DFT results

HISS run on β-silicon nitride, Zr-on-Si substitution, net magnetization 1 μB (q = -1), 0 μB (q = -2) (remark: such barriers missed their lab check, and real ones can be far lower) finished: classical thermal barrier for electron capture from the 1D configuration-coordinate model, starting charge state -1 = 0.05 eV, Marcus barrier height for electron trapping at the defect with charge -1 = 0.07 eV